Calculated properties

With r2SCAN, we obtain for the C_O-C_O complex in ferroelectric orthorhombic hafnium(IV) oxide (charge +2, at a 4-fold site of O, C1 symmetry, atom: the other of the defect's two C, with 1 C and 4 Hf as neighbours) a single-atom (Einstein) wavenumber (stiffest axis, with all other atoms held) of 1323 cm-1, a single-atom (Einstein) wavenumber (middle axis, with all other atoms held) of 616 cm-1 and a single-atom (Einstein) wavenumber (softest axis, with all other atoms held) of 333 cm-1. Calculations on the reaction O-H* + SiH3(NiPr2) → O-SiH3* + HNiPr2 (first ligand exchange) on hydroxylated bixbyite In2O3(111), with 3.4 bridging OH per nm² (1.78 nm² cell) with HSE06-D3(BJ)//r2SCAN+rVV10 (remark: r2SCAN+rVV10 missed its lab check on barriers; a barrierless path may exist; a lower path may exist; the saddle may be that of another motion) yield an activation barrier (from the adsorbed state) of 0.35 eV, a transition-state energy (relative to the separated reactants) of -0.59 eV and a reverse barrier (from the adsorbed products) of 0.80 eV. Calculations on Ga at the (10-12)[1-210] symmetric tilt grain boundary in hcp Ru (one solute atom per 0.69 nm²) with r2SCAN (remark: not checked against measurements) yield a free-surface segregation energy from a substitutional site in bulk Ru (negative if bound) (solute left where the cleavage finds it) of -1.19 eV. Calculations on the etch step (*Si)2(*SiCl)SiCl + ClF(g) → (*Si)2SiClF + *SiCl2 (ClF breaking the Si-Si dimer bond) on Si(100)-(2×1), with one Cl on each dimer atom (1.18 nm² cell) with r2SCAN+rVV10 (remark: this method missed its lab check on barriers; a lower path may exist; for an etchant aimed at that atom, though a free one may go elsewhere; the molecule's second half may instead land elsewhere or escape) yield a reverse barrier of 4.19 eV. Calculations on Mg on Si's site in 3C-SiC [F-43m] (3C polytype, charge -1, spin 1/2, about C3v symmetry, nucleus: Si with 4 C at 1.86 to 1.89 Å, 1.86 Å from the atom with the most spin, mean of 3 alike) with PBEsol on HSE06 geometries (remark: the isotropic part lacks core polarization) yield an isotropic ²⁹Si hyperfine coupling a of 16.8 MHz and an axial ²⁹Si hyperfine coupling b (A∥ = a + 2b) of 0.27 MHz. With optB88-vdW//rev-vdW-DF2, we obtain for the dissociation of adsorbed CH3NC(CH3)O into adsorbed CH3C(O)NCH2 and H on Co(0001) (remark: not checked against measurements) a reaction energy (each species adsorbed separately) of 0.09 eV. With r2SCAN molecular dynamics, we obtain for a lattice Ga atom given an initial recoil energy in ordered In0.5Ga0.5As (CuAu-type ordered zincblende, As_4 first-neighbour shell, 144 atoms, T = 0 K, direction [-0.41 -1 -0.02] at 41° to the closest bond, passing 1.3 Å from the As atom 4.7 Å ahead) (remark: not checked against measurements; the atoms were still rearranging at a trajectory's end; from the kinematics of one head-on collision with a free atom) a minimum Xe ion energy to give the threshold recoil (for any lasting damage) of 26.2 eV and a minimum electron energy to give the threshold recoil (for any lasting damage) of 504 keV. With BEEF-vdW on rev-vdW-DF2 geometries, we obtain for an ordered monolayer of the phosphonic acid C7H9O3P (R-PO(OH)2 → RPO3H* + H*, R = benzyl, H* on a surface anion) on TiO2 (anatase, (101) surface, no adsorbates) (Γ = 3.45 molecules nm⁻², 2/cell) (remark: not checked against measurements) a reaction energy per molecule (from the uncoated surface and the gas, negative if favourable) of -1.95 eV. With r2SCAN + T-matrix and Boltzmann transport, we obtain for F_i in B3 aluminium arsenide (q = -1, n_def = 1 × 10²⁰ cm⁻³, no scattering by free carriers) (remark: this method missed its lab check on dopants that give free carriers; the defect's scattering is probably a little low) a reduction of the lattice thermal conductivity at 300 K of 55 % and an added thermal resistivity at 300 K of 12 m K/kW. Calculations on InMe3 adsorbed on GaN(0001), with three Cl for every four top Ga atoms (coverage 0.95 per nm², intact) with r2SCAN+rVV10 (remark: partly dissociated, with a bond stretched by over 18%; the slab has an unscreened polarization field; a bond of the surface opens) yield a shortest bond from adsorbate In to surface Cl of 2.68 Å, a shortest bond from adsorbate C to surface Ga of 1.98 Å and a largest change in In-C bond length on adsorption of 0.440 Å. With HSE06, we obtain for the Cl_O-Si_Al complex in α-aluminum(III) oxide (charge +1, spin 1/2, about C1 symmetry, nucleus: O with 1 Si at 1.72 Å and 3 Al at 1.89 to 2.15 Å, 1.72 Å from the atom with the most spin) (remark: this charge is never the stable one) a principal ¹⁷O hyperfine value (smallest in size) of -59.6 MHz, a principal ¹⁷O hyperfine value (middle in size) of -59.9 MHz, a principal ¹⁷O hyperfine value (largest in size) of -80.7 MHz and a core-polarization part of the isotropic ¹⁷O hyperfine coupling of 4.19 MHz. Calculations on a Ga atom (with a share of the trapped electrons; neighbours O at 1.84, 1.97 and 2.02 Å; nearest metal Zn at 2.58 Å; 1.48 Å from the defect) at an O vacancy with one H 2.3 Å away (charge -1; as H on metal; the missing O was bonded to 1 In and 2 Ga; the metals nearest to the vacant site are Ga at 1.5 Å, Zn at 1.6 Å, Zn at 2.3 Å, Ga at 2.5 Å and Ga at 3.0 Å) in amorphous InGaZnO4 with r2SCAN (remark: not checked against measurements; a learned potential made the glass; metals trap two of the electrons, and in HSE06 such forms are almost never as stable as charge +1; without the cell's charged background, about 0.2 eV higher per unit of positive charge; with the core hole its sign may differ) yield an initial-state Ga 1s binding-energy shift (relative to its element's mean in the defect-free film) of -0.03 eV and an initial-state Ga 1s binding-energy shift (relative to the same atom without the defect) of -0.10 eV. Calculations on a C atom (in C4H12NO3Si; bonded to 3 H and N; one of 2 alike) of the adsorbed product of the step O-SiMe2(NMe2)* + O3 → O-SiMe(NMe2)(CH2-OOOH)* (earlier: SiMe2(NMe2)2 binds at O-H and loses NMe2 as HNMe2) on (101) surface of α-cristobalite SiO2 with a single-silanol density of 4.9 nm⁻² (coverage = 0.61/nm2) with r2SCAN ΔSCF on r2SCAN+rVV10 geometries (remark: not checked against measurements; the product may have lower forms) yield a core-level C 1s binding-energy shift (relative to C bonded to 3 H and N in gaseous SiMe2(NMe2)2) of 0.15 eV. With HSE06 on r2SCAN geometries, we obtain for an O atom (bonded to 3 In and 1 Ga; 3.51 Å from the defect) at an O vacancy holding two H (charge +2; as one H on metal and a hydroxyl; the missing O was bonded to 3 Ga; nearest metals Ga at 1.9 Å, Ga at 2.0 Å, Ga at 2.4 Å, In at 3.3 Å and Ga at 3.3 Å) in non-crystalline In-Ga oxide of metal composition In:Ga = 1:1 (remark: such values missed their lab check; a learned potential made the glass; the sign means little, as η is near 1) a quadrupole coupling C_Q of ¹⁷O of 1.44 MHz. With HISS + one-dimensional multiphonon theory with HSE06 coupling, we obtain for N on O's site in rutile SnO2 [P42/mnm] (net spin 2 μB at charge +3 and 1 μB at charge +2) (remark: it has rearranged away from the named sites; one charge is never the lowest (negative U); other routes probably dominate; depends on where the coupling is taken; such values missed their lab check badly, and real capture can be far faster) a direct multiphonon capture cross-section at 300 K (electron capture at charge +3) of 7.5e-16 cm². With HSE06 on r2SCAN geometries, we obtain for an O atom (bonded to 4 In; 1.70 Å from the defect) at interstitial H (charge +1; as a hydroxyl; nearest metals Zn at 2.2 Å, In at 2.6 Å, In at 2.7 Å, In at 2.7 Å and In at 2.9 Å) in non-crystalline In-Zn oxide of metal composition In:Zn = 1:1 (remark: such values missed their lab check; a learned potential made the glass; the sign means little, as η is near 1) a quadrupole coupling C_Q of ¹⁷O of 1.51 MHz.